Simulation summary

With PET-OMat-S (machine-learned potential), we obtain for NbFeCoSi [F-43m] a volume of 12.8 Å³/atom.